Relaxed structures from a DFT study of these cases:
- an O vacancy with added F near the interface of SiO2 on Si(001) (model 3)
- an O vacancy near the interface of SiO2 on Si(001) (model 3)

They can include metastable forms and reference structures, such as a clean host or a free molecule. Learned potentials proposed many of the starting structures, and made any amorphous part.

A periodic cell (FH6O68Si133, charge -1), relaxed in r2SCAN:
208
Lattice="10.8886 0 0 0 10.8886 0 0.5359 0.1607 30.0152" pbc="T T T"
O 2.809 8.203 0.133
O 8.322 2.712 0.231
Si 4.385 4.125 0.624
Si 1.656 7.113 0.601
Si 3.929 9.327 0.614
Si 1.274 1.311 0.71
Si 9.141 9.111 0.728
Si 7.242 1.578 0.763
Si 9.43 3.784 0.829
Si 7.449 7.391 0.759
Si 2.806 5.419 1.845
Si 5.571 8.219 1.934
Si 2.816 0.041 1.957
Si 5.666 2.784 2.044
Si 8.315 5.528 1.961
Si 0.086 8.216 1.963
Si 8.291 10.852 2.083
Si 10.923 2.629 2.18
Si 4.218 1.392 3.319
Si 1.481 4.095 3.324
Si 4.214 6.769 3.256
Si 1.451 9.572 3.346
Si 6.975 4.17 3.396
Si 9.708 6.796 3.373
Si 6.836 9.572 3.404
Si 9.62 1.268 3.516
Si 2.846 8.155 4.639
Si 2.848 2.742 4.692
Si 0.153 5.439 4.74
Si 5.546 5.473 4.721
Si 8.271 8.171 4.691
Si 5.523 0.045 4.762
Si 8.281 2.737 4.761
Si 0.136 10.848 4.817
Si 1.498 1.376 6.093
Si 6.906 1.39 6.117
Si 4.203 4.093 6.079
Si 9.671 4.074 6.101
Si 1.512 6.816 6.072
Si 6.917 6.825 6.081
Si 4.17 9.518 6.066
Si 9.624 9.493 6.116
Si 8.277 5.436 7.422
Si 11.007 8.139 7.446
Si 5.553 8.186 7.446
Si 2.83 10.88 7.444
Si 0.135 2.716 7.469
Si 5.547 2.74 7.462
Si 2.857 5.456 7.45
Si 8.276 10.891 7.461
Si 4.198 1.349 8.8
Si 9.648 1.354 8.835
Si 1.506 4.077 8.814
Si 6.925 4.092 8.815
Si 4.214 6.814 8.833
Si 9.64 6.773 8.794
Si 1.467 9.518 8.809
Si 6.907 9.542 8.832
Si 11.005 5.417 10.147
Si 8.27 8.13 10.145
Si 2.873 2.716 10.175
Si 8.268 2.722 10.187
Si 5.587 5.455 10.192
Si 2.838 8.181 10.181
Si 5.534 10.907 10.191
Si 11.008 10.865 10.189
Si 1.518 1.341 11.52
Si 4.23 4.085 11.543
Si 9.656 4.074 11.532
Si 1.484 6.76 11.489
Si 9.611 9.48 11.506
Si 6.876 1.39 11.566
Si 6.943 6.807 11.575
Si 4.2 9.539 11.564
Si 11.013 2.672 12.839
Si 10.97 8.084 12.835
Si 8.185 10.801 12.834
Si 2.853 5.431 12.859
Si 8.335 5.448 12.925
Si 5.515 8.117 12.928
Si 2.872 10.922 12.943
Si 5.587 2.792 13.004
Si 9.611 1.238 14.084
Si 1.464 9.431 14.123
Si 1.506 4.021 14.183
Si 9.673 6.783 14.344
Si 6.86 9.497 14.303
Si 4.241 1.404 14.382
Si 7.058 4.125 14.383
Si 4.234 6.669 14.374
Si 10.938 10.729 15.413
Si 8.443 2.629 15.547
Si 2.823 8.166 15.506
Si 11.117 5.388 15.6
Si 3.038 2.981 15.676
Si 8.298 8.203 15.661
Si 5.604 10.93 15.74
Si 6.033 5.72 15.779
O 1.108 0.884 16.115
Si 3.948 5.004 16.212
Si 10.156 3.628 16.805
Si 1.783 6.608 16.898
Si 4.018 9.603 16.882
Si 9.454 9.747 16.938
Si 7.334 1.165 16.993
O 2.417 2.645 17.206
Si 0.911 2.018 17.254
Si 7.043 7.133 17.335
O 3.026 5.658 17.44
O 8.402 10.898 17.478
H 3.13 10.477 17.704
H 9.714 4.005 18.163
O 1.111 7.237 18.239
O 6.933 2.037 18.334
O 10.019 9.002 18.3
Si 5.41 8.494 18.351
O 0.505 1.216 18.608
Si 10.684 7.705 19.02
O 7.636 4.544 19.059
O 9.654 6.449 19.096
Si 8.06 6.118 19.234
O 6.028 9.79 19.191
Si 6.891 3.18 19.46
O 4.776 7.51 19.521
O 5.359 3.407 19.933
Si 10.941 1.171 20.149
O 9.352 0.907 20.352
O 11.167 8.145 20.501
O 4.813 0.898 20.559
Si 5.656 10.415 20.639
O 0.439 2.597 20.793
F 7.606 2.656 20.777
O 7.731 6.494 20.797
O 0.779 10.782 20.856
Si 4.591 2.441 21
O 3.033 2.789 20.977
Si 4.504 7.734 21.101
O 1.552 4.946 21.389
O 2.998 7.255 21.446
O 4.757 9.309 21.431
O 7.053 10.714 21.382
Si 11.016 9.426 21.47
Si 8.614 0.125 21.575
Si 1.634 3.321 21.594
O 9.422 9.617 21.724
O 5.49 6.853 22.028
Si 6.975 6.258 22.207
Si 2.32 6.054 22.285
O 5.209 2.664 22.485
O 6.936 4.682 22.591
O 0.861 9.151 22.879
O 8.785 0.929 22.965
O 1.424 2.883 23.132
O 3.487 5.236 23.06
Si 6.176 3.531 23.447
O 1.365 6.65 23.441
O 7.654 7.05 23.444
H 1.911 3.321 23.837
Si 0.688 8.004 23.997
O 7.174 2.541 24.241
O 10.035 7.683 24.247
Si 8.097 1.22 24.387
O 5.301 4.274 24.598
Si 3.926 5.109 24.602
Si 8.587 7.244 24.744
O 7.21 10.82 24.873
O 2.725 4.25 25.289
O 4.106 6.561 25.282
O 9.299 1.512 25.432
O 1.339 8.495 25.375
O 8.683 5.831 25.549
O 8.035 8.426 25.715
O 5.496 8.819 25.671
H 2.789 10.54 25.777
Si 6.918 9.589 25.898
O 0.755 2.708 26.132
Si 4.598 7.655 26.377
Si 2.158 9.393 26.439
Si 10.148 2.24 26.588
Si 2.028 3.59 26.59
O 9.36 3.611 26.979
Si 8.967 5.187 27.008
O 3.315 8.399 27.033
O 3.119 2.637 27.3
O 5.295 4.165 27.396
O 6.922 10.222 27.393
O 5.454 6.837 27.492
O 1.627 4.793 27.58
O 1.147 9.95 27.577
O 5.36 1.457 27.722
O 10.184 6.034 27.692
O 10.337 1.146 27.778
O 7.616 5.331 27.874
Si 4.564 2.835 27.992
Si 6.028 5.446 28.097
Si 6.143 0.247 28.478
Si 11.026 10.77 28.545
Si 0.578 5.534 28.558
O 9.925 9.743 29.16
O 1.376 6.737 29.28
H 7.695 7.316 29.34
O 5.096 10.196 29.284
O 7.204 0.946 29.467
O 4.409 3.128 29.577
O 10.911 4.451 29.61
O 5.732 5.378 29.694
O 0.924 0.401 29.85
H 2.352 2.421 29.75

A periodic cell (FH6O68Si133, net moment 1 μB), relaxed in r2SCAN:
208
Lattice="10.8886 0 0 0 10.8886 0 0.5359 0.1607 30.0152" pbc="T T T"
O 2.819 8.203 0.139
O 8.33 2.714 0.233
Si 4.397 4.126 0.615
Si 1.663 7.113 0.595
Si 3.938 9.327 0.614
Si 1.287 1.311 0.701
Si 9.151 9.116 0.729
Si 7.252 1.576 0.758
Si 9.438 3.789 0.821
Si 7.459 7.394 0.76
Si 2.821 5.423 1.844
Si 5.583 8.223 1.938
Si 2.828 0.046 1.954
Si 5.677 2.787 2.039
Si 8.328 5.532 1.961
Si 0.097 8.219 1.961
Si 8.304 10.858 2.085
Si 0.047 2.634 2.171
Si 4.231 1.398 3.317
Si 1.494 4.098 3.321
Si 4.228 6.773 3.26
Si 1.462 9.578 3.342
Si 6.987 4.174 3.392
Si 9.721 6.802 3.373
Si 6.849 9.578 3.405
Si 9.634 1.277 3.513
Si 2.859 8.164 4.636
Si 2.863 2.748 4.691
Si 0.168 5.445 4.738
Si 5.564 5.478 4.722
Si 8.287 8.178 4.691
Si 5.537 0.054 4.76
Si 8.296 2.748 4.758
Si 0.15 10.857 4.814
Si 1.511 1.383 6.093
Si 6.921 1.403 6.114
Si 4.216 4.102 6.081
Si 9.687 4.084 6.101
Si 1.527 6.825 6.07
Si 6.938 6.832 6.084
Si 4.183 9.528 6.064
Si 9.639 9.504 6.114
Si 8.306 5.451 7.435
Si 0.138 8.153 7.446
Si 5.567 8.194 7.441
Si 2.846 10.892 7.447
Si 0.147 2.724 7.469
Si 5.568 2.756 7.465
Si 2.869 5.465 7.454
Si 8.293 10.906 7.457
Si 4.207 1.375 8.797
Si 9.661 1.367 8.838
Si 1.514 4.086 8.816
Si 6.95 4.105 8.822
Si 4.229 6.827 8.831
Si 9.677 6.79 8.806
Si 1.482 9.53 8.813
Si 6.919 9.554 8.816
Si 8.293 8.157 10.132
Si 2.879 2.732 10.182
Si 8.296 2.738 10.2
Si 11.034 5.426 10.172
Si 5.602 5.465 10.191
Si 2.851 8.189 10.189
Si 5.553 10.93 10.171
Si 11.024 10.882 10.192
Si 1.524 1.359 11.535
Si 1.516 6.771 11.533
Si 9.629 9.498 11.507
Si 4.203 9.583 11.548
Si 6.887 1.402 11.556
Si 4.254 4.092 11.554
Si 9.68 4.09 11.563
Si 6.968 6.824 11.556
Si 10.968 8.085 12.84
Si 8.22 10.848 12.825
Si 11.061 2.709 12.883
Si 2.92 5.449 12.919
Si 8.324 5.456 12.942
Si 5.591 8.222 12.861
Si 5.576 2.776 13.002
Si 2.865 10.931 12.966
Si 9.604 1.307 14.095
Si 1.444 9.431 14.131
Si 1.57 4.051 14.252
Si 9.673 6.79 14.348
Si 4.307 6.863 14.254
Si 6.899 9.548 14.293
Si 4.223 1.416 14.405
Si 6.982 4.149 14.373
Si 10.901 10.741 15.399
Si 2.828 8.174 15.525
Si 8.392 2.675 15.566
Si 11.106 5.384 15.616
Si 5.793 5.718 15.725
Si 8.286 8.208 15.656
Si 5.599 10.932 15.733
Si 3.059 2.969 15.779
O 1.078 0.883 16.102
Si 10.126 3.635 16.823
Si 4.2 4.604 16.909
Si 1.791 6.576 16.897
Si 4.001 9.636 16.896
Si 9.434 9.757 16.936
Si 7.302 1.173 16.997
Si 0.839 1.984 17.266
O 2.344 2.599 17.266
Si 6.936 7.141 17.253
O 3.008 5.623 17.447
O 8.383 10.913 17.456
H 3.09 10.548 17.644
H 9.719 4.023 18.187
O 1.089 7.234 18.207
O 6.879 2.018 18.338
O 10.017 9.019 18.284
Si 5.382 8.521 18.361
O 0.393 1.162 18.586
O 7.571 4.541 18.953
O 9.581 6.468 18.991
Si 10.651 7.696 18.986
Si 7.994 6.11 19.153
O 6.035 9.784 19.208
Si 6.86 3.185 19.445
O 4.75 7.508 19.502
O 5.346 3.405 19.967
Si 10.898 1.129 20.151
O 9.312 0.876 20.378
O 11.112 8.097 20.48
O 4.809 0.889 20.562
F 7.644 2.704 20.733
O 7.675 6.471 20.718
Si 5.642 10.403 20.661
O 0.443 2.553 20.767
O 0.746 10.731 20.823
Si 4.585 2.423 21.03
O 3.027 2.765 21.002
Si 4.478 7.718 21.092
O 1.535 4.911 21.389
O 2.978 7.217 21.423
O 4.718 9.295 21.418
O 7.028 10.689 21.424
Si 10.989 9.381 21.457
Si 1.615 3.286 21.598
Si 8.594 10.979 21.61
O 9.4 9.579 21.736
O 5.482 6.851 22.008
Si 6.966 6.245 22.166
Si 2.308 6.021 22.282
O 5.219 2.636 22.506
O 6.923 4.672 22.557
O 0.864 9.11 22.846
O 8.785 0.902 22.987
O 3.487 5.214 23.049
O 1.381 2.85 23.131
Si 6.185 3.53 23.448
O 1.364 6.622 23.442
O 7.684 7.032 23.382
H 1.867 3.283 23.841
Si 0.692 7.984 23.989
O 7.198 2.556 24.24
O 10.038 7.674 24.243
Si 8.096 1.219 24.405
O 5.311 4.282 24.591
Si 3.926 5.101 24.595
Si 8.581 7.234 24.711
O 7.188 10.834 24.885
O 2.731 4.237 25.283
O 4.099 6.558 25.27
O 9.3 1.501 25.448
O 1.347 8.498 25.354
O 8.671 5.828 25.53
O 8.011 8.419 25.668
O 5.478 8.822 25.671
H 2.799 10.536 25.781
Si 6.905 9.584 25.89
O 0.761 2.705 26.137
Si 4.587 7.648 26.371
Si 2.158 9.389 26.432
Si 10.153 2.243 26.594
Si 2.038 3.584 26.59
O 9.364 3.615 26.973
Si 8.97 5.192 26.991
O 3.303 8.384 27.034
O 3.13 2.633 27.302
O 5.312 4.155 27.394
O 6.927 10.202 27.395
O 5.449 6.83 27.482
O 1.642 4.79 27.58
O 1.14 9.946 27.566
O 5.373 1.45 27.724
O 10.196 6.037 27.668
O 10.345 1.156 27.793
O 7.626 5.345 27.869
Si 4.577 2.829 27.989
Si 6.037 5.445 28.087
Si 6.156 0.238 28.475
Si 0.584 5.538 28.543
Si 11.034 10.771 28.542
O 9.932 9.748 29.166
O 1.38 6.737 29.279
H 7.703 7.317 29.343
O 5.108 10.193 29.288
O 7.218 0.935 29.468
O 4.421 3.125 29.577
O 10.909 4.461 29.601
H 2.362 2.425 29.744
O 5.742 5.38 29.688
O 0.945 0.392 29.848

A periodic cell (FH6O68Si133, charge +1), relaxed in r2SCAN:
208
Lattice="10.8886 0 0 0 10.8886 0 0.5359 0.1607 30.0152" pbc="T T T"
O 2.819 8.197 0.144
O 8.331 2.708 0.238
Si 4.391 4.123 0.618
Si 1.662 7.108 0.596
Si 3.938 9.322 0.613
Si 1.279 1.306 0.703
Si 9.146 9.108 0.726
Si 7.251 1.572 0.758
Si 9.44 3.784 0.822
Si 7.455 7.386 0.759
Si 2.818 5.419 1.847
Si 5.58 8.215 1.938
Si 2.825 0.039 1.952
Si 5.674 2.781 2.039
Si 8.325 5.525 1.96
Si 0.093 8.213 1.959
Si 8.302 10.85 2.084
Si 0.047 2.63 2.176
Si 4.228 1.39 3.313
Si 1.492 4.093 3.323
Si 4.226 6.765 3.261
Si 1.46 9.571 3.339
Si 6.985 4.166 3.391
Si 9.718 6.794 3.37
Si 6.847 9.57 3.404
Si 9.633 1.269 3.512
Si 2.855 8.156 4.633
Si 2.86 2.738 4.688
Si 0.164 5.437 4.736
Si 5.562 5.466 4.723
Si 8.284 8.168 4.687
Si 5.533 0.045 4.757
Si 8.293 2.738 4.755
Si 0.148 10.848 4.813
Si 1.51 1.374 6.091
Si 6.918 1.391 6.109
Si 4.214 4.086 6.079
Si 9.684 4.075 6.098
Si 1.524 6.816 6.066
Si 6.936 6.822 6.082
Si 4.18 9.518 6.06
Si 9.637 9.492 6.111
Si 8.301 5.439 7.432
Si 2.867 5.454 7.446
Si 0.135 8.14 7.443
Si 5.564 8.184 7.437
Si 2.843 10.88 7.444
Si 0.144 2.714 7.465
Si 5.563 2.735 7.464
Si 8.29 10.894 7.451
Si 4.208 1.35 8.804
Si 9.658 1.354 8.829
Si 1.514 4.077 8.808
Si 6.942 4.091 8.813
Si 4.225 6.815 8.823
Si 9.672 6.777 8.803
Si 1.478 9.518 8.807
Si 6.918 9.541 8.813
Si 8.29 8.147 10.13
Si 2.877 2.719 10.172
Si 8.285 2.722 10.185
Si 11.033 5.414 10.164
Si 5.598 5.454 10.182
Si 2.847 8.174 10.182
Si 5.554 10.9 10.185
Si 11.019 10.868 10.183
Si 1.525 1.344 11.518
Si 4.253 4.079 11.543
Si 9.671 4.074 11.538
Si 1.504 6.77 11.527
Si 6.968 6.804 11.55
Si 9.624 9.489 11.504
Si 6.891 1.385 11.555
Si 4.202 9.539 11.566
Si 11.03 2.674 12.848
Si 10.964 8.087 12.842
Si 8.215 10.831 12.831
Si 2.898 5.424 12.898
Si 8.338 5.448 12.924
Si 5.605 8.177 12.894
Si 2.865 10.915 12.949
Si 5.579 2.771 12.991
Si 9.608 1.284 14.1
Si 1.443 9.441 14.127
Si 1.503 4.047 14.201
Si 4.272 6.809 14.29
Si 9.662 6.791 14.342
Si 6.896 9.538 14.31
Si 4.242 1.386 14.376
Si 7.024 4.117 14.353
Si 10.93 10.759 15.42
Si 2.821 8.193 15.526
Si 8.423 2.66 15.577
Si 11.081 5.383 15.611
Si 2.98 2.908 15.678
Si 8.305 8.22 15.669
Si 5.943 5.715 15.77
Si 5.604 10.931 15.75
O 1.104 0.924 16.108
Si 4.054 4.771 16.464
Si 10.141 3.636 16.85
Si 1.739 6.617 16.876
Si 3.998 9.642 16.906
Si 7.319 1.173 17.01
Si 9.463 9.766 16.955
O 2.395 2.641 17.235
Si 0.882 2.01 17.297
O 3.015 5.647 17.341
Si 6.972 7.188 17.314
O 8.397 10.911 17.469
H 3.072 10.549 17.641
H 9.72 4.034 18.206
O 1.1 7.211 18.236
O 6.897 2.038 18.332
O 10.043 9.014 18.29
Si 5.364 8.538 18.389
O 0.462 1.179 18.611
O 7.579 4.556 18.957
O 9.599 6.472 19.02
Si 10.668 7.7 19.021
Si 8.016 6.114 19.198
O 6.023 9.809 19.206
Si 6.871 3.195 19.453
O 4.74 7.521 19.518
O 5.342 3.417 19.924
Si 10.921 1.149 20.174
O 9.332 0.894 20.369
O 4.805 0.911 20.549
O 11.139 8.117 20.5
F 7.642 2.714 20.742
O 7.686 6.48 20.747
Si 5.642 10.43 20.667
O 0.443 2.583 20.777
O 0.762 10.751 20.849
Si 4.578 2.45 21.01
O 3.024 2.802 20.961
Si 4.477 7.738 21.117
O 1.535 4.939 21.401
O 2.977 7.242 21.443
O 4.727 9.318 21.424
O 7.038 10.72 21.402
Si 10.999 9.401 21.483
Si 1.625 3.314 21.603
Si 8.605 10.999 21.604
O 9.404 9.593 21.719
O 5.487 6.867 22.015
Si 6.966 6.255 22.197
Si 2.309 6.042 22.304
O 5.213 2.666 22.478
O 6.922 4.68 22.564
O 0.859 9.129 22.875
O 8.794 0.913 22.983
O 1.421 2.852 23.128
O 3.49 5.229 23.057
Si 6.179 3.534 23.45
O 7.677 7.043 23.408
O 1.365 6.641 23.46
H 1.89 3.287 23.85
Si 0.687 7.997 24.015
O 7.184 2.543 24.225
O 10.032 7.68 24.248
Si 8.095 1.216 24.404
O 5.306 4.278 24.594
Si 3.923 5.103 24.607
Si 8.582 7.238 24.736
O 7.194 10.823 24.873
O 2.725 4.234 25.281
O 4.099 6.556 25.283
O 9.293 1.505 25.448
O 1.337 8.506 25.382
O 8.673 5.826 25.541
O 8.017 8.421 25.693
O 5.482 8.818 25.67
H 2.799 10.541 25.792
Si 6.905 9.585 25.894
O 0.755 2.703 26.134
Si 4.59 7.651 26.381
Si 2.162 9.396 26.452
Si 10.148 2.24 26.598
Si 2.03 3.582 26.591
O 9.361 3.612 26.983
Si 8.966 5.188 27.004
O 3.308 8.39 27.044
O 3.122 2.633 27.304
O 5.299 4.16 27.4
O 6.923 10.213 27.392
O 5.451 6.834 27.493
O 1.634 4.791 27.576
O 1.152 9.953 27.591
O 5.366 1.454 27.731
O 10.187 6.035 27.685
O 10.34 1.152 27.794
O 7.62 5.337 27.877
Si 4.567 2.832 27.994
Si 6.031 5.445 28.094
Si 6.15 0.241 28.477
Si 0.582 5.534 28.547
Si 11.026 10.77 28.551
O 9.924 9.74 29.165
O 1.381 6.732 29.283
H 7.698 7.308 29.343
O 5.108 10.19 29.291
O 7.214 0.933 29.472
O 4.408 3.126 29.582
O 10.917 4.454 29.608
H 2.354 2.409 29.736
O 5.737 5.378 29.696
O 0.913 0.391 29.873

A periodic cell (FH6O68Si133, charge +1), relaxed in r2SCAN:
208
Lattice="10.8886 0 0 0 10.8886 0 0.5359 0.1607 30.0152" pbc="T T T"
O 8.338 2.702 0.244
O 2.83 8.19 0.15
Si 4.413 4.106 0.631
Si 1.674 7.1 0.603
Si 3.95 9.312 0.622
Si 1.302 1.285 0.715
Si 9.155 9.095 0.745
Si 7.266 1.561 0.769
Si 9.451 3.773 0.829
Si 7.468 7.375 0.767
Si 2.835 5.41 1.847
Si 5.594 8.207 1.941
Si 2.849 0.033 1.966
Si 8.341 5.517 1.966
Si 0.108 8.206 1.968
Si 5.692 2.77 2.052
Si 8.317 10.843 2.095
Si 0.063 2.62 2.174
Si 4.245 1.384 3.325
Si 1.506 4.087 3.322
Si 4.238 6.761 3.26
Si 1.474 9.567 3.343
Si 7.001 4.162 3.396
Si 9.732 6.788 3.375
Si 6.858 9.564 3.407
Si 9.649 1.265 3.515
Si 2.87 8.152 4.633
Si 2.874 2.737 4.69
Si 0.18 5.432 4.736
Si 5.576 5.467 4.72
Si 8.297 8.166 4.688
Si 5.55 0.04 4.763
Si 8.31 2.736 4.756
Si 0.164 10.846 4.814
Si 1.522 1.375 6.09
Si 6.933 1.391 6.107
Si 4.228 4.092 6.074
Si 9.698 4.074 6.097
Si 1.538 6.815 6.064
Si 6.948 6.822 6.08
Si 4.192 9.516 6.06
Si 9.648 9.494 6.108
Si 8.316 5.441 7.427
Si 2.88 5.456 7.444
Si 0.148 8.143 7.434
Si 5.577 8.184 7.434
Si 2.856 10.882 7.439
Si 8.304 10.897 7.448
Si 0.157 2.715 7.463
Si 5.58 2.744 7.453
Si 4.218 1.368 8.784
Si 9.669 1.358 8.826
Si 1.524 4.081 8.804
Si 6.96 4.093 8.807
Si 4.237 6.818 8.819
Si 9.685 6.783 8.793
Si 1.489 9.522 8.798
Si 6.929 9.547 8.806
Si 8.304 8.152 10.117
Si 2.888 2.725 10.165
Si 8.305 2.73 10.186
Si 11.045 5.423 10.156
Si 5.612 5.453 10.17
Si 2.856 8.181 10.171
Si 5.563 10.925 10.156
Si 11.032 10.873 10.174
Si 1.532 1.352 11.512
Si 6.896 1.394 11.542
Si 4.261 4.087 11.533
Si 9.693 4.085 11.54
Si 1.516 6.774 11.52
Si 6.979 6.809 11.528
Si 9.639 9.493 11.491
Si 4.206 9.577 11.524
Si 10.976 8.091 12.833
Si 5.6 8.212 12.818
Si 8.231 10.841 12.809
Si 11.066 2.699 12.854
Si 2.922 5.444 12.892
Si 8.346 5.456 12.915
Si 2.862 10.918 12.941
Si 5.581 2.774 12.98
Si 9.618 1.304 14.073
Si 1.444 9.44 14.133
Si 1.56 4.055 14.221
Si 4.291 6.885 14.215
Si 7.005 4.145 14.334
Si 9.681 6.793 14.334
Si 6.907 9.519 14.253
Si 4.231 1.393 14.364
Si 10.911 10.763 15.401
Si 8.412 2.675 15.541
Si 2.828 8.183 15.527
Si 11.11 5.39 15.602
Si 8.293 8.208 15.647
Si 3.024 2.917 15.73
Si 5.848 5.778 15.652
Si 5.594 10.886 15.673
O 1.09 0.911 16.105
Si 4.154 4.691 16.655
Si 10.133 3.65 16.813
Si 7.284 1.135 16.898
Si 1.786 6.584 16.893
Si 4.008 9.638 16.902
Si 9.432 9.771 16.925
Si 0.848 2.014 17.269
O 2.375 2.613 17.263
Si 6.935 7.171 17.272
O 3.041 5.613 17.402
O 8.362 10.917 17.459
H 3.1 10.577 17.618
F 5.018 3.994 18.139
O 6.704 2.002 18.192
H 9.719 4.03 18.177
O 1.097 7.2 18.229
O 10.017 9 18.251
Si 5.378 8.549 18.4
O 0.338 1.205 18.571
Si 6.396 3.365 18.941
O 7.525 4.486 18.873
O 9.574 6.447 18.964
Si 10.641 7.685 18.978
Si 7.995 6.064 19.141
O 6.003 9.824 19.248
O 4.783 7.512 19.535
Si 10.915 1.228 20.158
O 5.756 3.174 20.364
O 9.318 1.158 20.492
O 11.062 8.122 20.472
O 4.678 0.797 20.734
O 0.636 2.609 20.699
O 7.717 6.298 20.727
Si 5.659 10.4 20.733
O 0.7 10.773 20.777
O 3.22 2.934 21.033
Si 4.563 7.665 21.146
Si 4.68 2.326 21.256
O 1.586 4.965 21.411
Si 10.942 9.43 21.424
O 7.038 10.897 21.382
O 3.04 7.254 21.48
O 4.914 9.204 21.539
Si 8.602 0.237 21.639
Si 1.75 3.348 21.599
O 9.354 9.693 21.648
O 5.525 6.682 21.981
Si 7.013 6.097 22.189
Si 2.337 6.069 22.332
O 6.977 4.53 22.619
O 5.228 2.499 22.76
O 0.795 9.163 22.82
O 8.771 0.958 23.062
O 1.496 2.832 23.1
O 3.487 5.235 23.109
O 1.364 6.692 23.448
O 7.724 6.939 23.367
Si 6.214 3.481 23.609
H 1.933 3.249 23.851
Si 0.674 8.05 23.986
O 10.026 7.718 24.255
O 7.222 2.546 24.446
Si 8.111 1.191 24.516
O 5.341 4.339 24.661
Si 3.925 5.109 24.655
Si 8.592 7.194 24.716
O 7.204 10.783 24.913
O 2.745 4.201 25.306
O 4.061 6.564 25.324
O 1.354 8.593 25.324
O 9.334 1.42 25.541
O 8.727 5.788 25.52
O 7.964 8.345 25.672
O 5.449 8.818 25.719
Si 6.896 9.541 25.924
H 2.841 10.574 25.85
O 0.77 2.682 26.167
Si 4.558 7.649 26.426
Si 2.16 9.424 26.455
Si 2.05 3.557 26.621
Si 10.171 2.224 26.661
O 9.366 3.595 26.998
Si 8.985 5.175 27.001
O 3.265 8.385 27.068
O 3.144 2.606 27.326
O 5.314 4.142 27.418
O 6.948 10.171 27.421
O 5.421 6.821 27.529
O 1.658 4.774 27.597
O 1.126 9.961 27.578
O 5.398 1.435 27.735
O 10.207 6.019 27.682
O 7.624 5.356 27.845
O 10.371 1.183 27.892
Si 4.591 2.807 28.012
Si 6.039 5.435 28.104
Si 6.171 0.219 28.491
Si 0.597 5.524 28.556
Si 11.039 10.76 28.59
O 9.929 9.73 29.183
O 1.39 6.726 29.289
H 7.716 7.3 29.349
O 5.114 10.179 29.296
O 7.232 0.913 29.485
O 4.431 3.101 29.599
O 10.924 4.444 29.611
H 2.355 2.375 29.721
O 5.773 5.352 29.708
O 0.957 0.329 29.911
